Q: What does r2SCAN meta-GGA give for NaTbO2 [I41/amd] (at 600 K)?
A: The lattice thermal conductivity is 3.2 W/(m·K), the isotopically pure lattice thermal conductivity is 3.2 W/(m·K), the lattice thermal conductivity κ_L for 100 nm grains is 2.1 W/(m·K), the lattice contribution to the thermal diffusivity is 1.1 mm²/s, the volumetric heat capacity at constant volume is 2.88 MJ/(m³ K) and the C_v-weighted anharmonic phonon linewidth as % of frequency is 7.6.

Task: estimate the r²SCAN+rVV10 result for TiO(IO3)2 [Cmc21] (at 300 K).
Answer: κ_lat (a axis) 2.5 W/(m·K), κ_L along b 3.4 W/(m·K) and lattice thermal conductivity along [001] 3.6 W/(m·K)

Q: What does r2SCAN meta-GGA give for hexagonal GaSrSbO [P6_3mc] (temp. 600 K)?
A: The lattice thermal conductivity is 3.1 W/(m·K), the isotopically pure lattice thermal conductivity is 3.2 W/(m·K), the lattice thermal conductivity κ_L for 100 nm grains is 2.3 W/(m·K), the lattice contribution to the thermal diffusivity is 1.9 mm²/s, the volumetric heat capacity at constant volume is 1.70 MJ/(m³ K) and the C_v-weighted anharmonic phonon linewidth as % of frequency is 3.5.

Q: What does r²SCAN+rVV10 give for monoclinic ScBi3S6 [P2_1/m] (temp. 300 K)?
A: The lattice thermal conductivity is 0.85 W/(m·K), the isotopically pure lattice thermal conductivity is 0.85 W/(m·K), the lattice thermal conductivity κ_L for 100 nm grains is 0.79 W/(m·K), the lattice contribution to the thermal diffusivity is 0.53 mm²/s, the volumetric heat capacity at constant volume is 1.61 MJ/(m³ K) and the C_v-weighted anharmonic phonon linewidth as % of frequency is 6.8.

Q: What does r2SCAN meta-GGA give for triclinic copper(II) titanate [P-1] (temp. 600 K)?
A: The κ_lat (a axis) is 5.1 W/(m·K), the κ_L along b is 5.1 W/(m·K) and the lattice thermal conductivity along [001] is 5.0 W/(m·K).

Task: estimate the r²SCAN+rVV10 result for ZrNCl [R-3m] (at 300 K).
Answer: lattice thermal conductivity 14 W/(m·K), isotopically pure lattice thermal conductivity 15 W/(m·K), lattice thermal conductivity κ_L for 100 nm grains 9.1 W/(m·K), lattice contribution to the thermal diffusivity 7.4 mm²/s, volumetric heat capacity at constant volume 1.92 MJ/(m³ K) and C_v-weighted anharmonic phonon linewidth as % of frequency 0.85

Q: What does r²SCAN+rVV10 give for orthorhombic ordered Ba0.8Sr0.2S [Immm] (temp. 300 K)?
A: The lattice thermal conductivity is 5.0 W/(m·K), the isotopically pure lattice thermal conductivity is 5.0 W/(m·K), the lattice thermal conductivity κ_L for 100 nm grains is 2.7 W/(m·K), the lattice contribution to the thermal diffusivity is 4.0 mm²/s, the volumetric heat capacity at constant volume is 1.26 MJ/(m³ K) and the C_v-weighted anharmonic phonon linewidth as % of frequency is 2.3.

Q: What does r2SCAN meta-GGA give for rhombohedral CrAuS2 [R-3m] (temp. 300 K)?
A: The κ_lat (a axis) is 22 W/(m·K), the κ_L along b is 22 W/(m·K) and the lattice thermal conductivity along [001] is 32 W/(m·K).

Task: estimate the r²SCAN+U result for tetragonal FeMnSbO6 [P4_2nm] (temp. 300 K).
Answer: lattice thermal conductivity 25 W/(m·K), isotopically pure lattice thermal conductivity 25 W/(m·K), lattice thermal conductivity κ_L for 100 nm grains 13 W/(m·K), lattice contribution to the thermal diffusivity 8.6 mm²/s, volumetric heat capacity at constant volume 2.86 MJ/(m³ K) and C_v-weighted anharmonic phonon linewidth as % of frequency 0.86

Task: estimate the r2SCAN meta-GGA result for tetragonal ZnLa2BaS5 [I4/mcm] (temp. 600 K).
Answer: κ_lat (a axis) 0.81 W/(m·K), κ_L along b 0.81 W/(m·K) and lattice thermal conductivity along [001] 0.81 W/(m·K)

Task: estimate the r²SCAN+rVV10 result for orthorhombic copper metagermanate [Pmma] (temp. 300 K).
Answer: κ_lat (a axis) 5.2 W/(m·K), κ_L along b 21 W/(m·K) and lattice thermal conductivity along [001] 3.6 W/(m·K)

Q: What does r2SCAN meta-GGA give for monoclinic CuMgSe2O6 [C2/m] (temp. 600 K)?
A: The lattice thermal conductivity is 4.3 W/(m·K), the isotopically pure lattice thermal conductivity is 4.3 W/(m·K), the lattice thermal conductivity κ_L for 100 nm grains is 3.3 W/(m·K), the lattice contribution to the thermal diffusivity is 1.5 mm²/s, the volumetric heat capacity at constant volume is 2.80 MJ/(m³ K) and the C_v-weighted anharmonic phonon linewidth as % of frequency is 4.5.

Task: estimate the r²SCAN+U+rVV10 result for rhombohedral Co3NiO8 [R-3m] (temp. 300 K).
Answer: lattice thermal conductivity 140 W/(m·K), isotopically pure lattice thermal conductivity 150 W/(m·K), lattice thermal conductivity κ_L for 100 nm grains 57 W/(m·K), lattice contribution to the thermal diffusivity 52 mm²/s, volumetric heat capacity at constant volume 2.79 MJ/(m³ K) and C_v-weighted anharmonic phonon linewidth as % of frequency 0.25

Q: What does r2SCAN meta-GGA give for monoclinic MnZn2Se3 [Cc] (temp. 300 K)?
A: The κ_lat (a axis) is 12 W/(m·K), the κ_L along b is 11 W/(m·K) and the lattice thermal conductivity along [001] is 12 W/(m·K).

Task: estimate the r2SCAN meta-GGA result for orthorhombic Zn2HgO3 [Fdd2] (temp. 300 K).
Answer: κ_lat (a axis) 1.6 W/(m·K), κ_L along b 1.3 W/(m·K) and lattice thermal conductivity along [001] 1.7 W/(m·K)

Task: estimate the r2SCAN meta-GGA result for triclinic K2CdCr2O8·2H2O [P-1] (temp. 300 K).
Answer: κ_lat (a axis) 1.4 W/(m·K), κ_L along b 1.5 W/(m·K) and lattice thermal conductivity along [001] 1.3 W/(m·K)